First-principles data

Formula & Space group & Theory & Quadrupole coupling size (Ni) [MHz] & Highest NQR line (Ni) [MHz] & Field gradient Vzz (Rh) [×10²¹ V/m²] & Field gradient's asymmetry (Rh) \\
\hline
ScNiRh & No. 74 & r²SCAN & 8.88 & 4.53 & -8.45 & 0.39 \\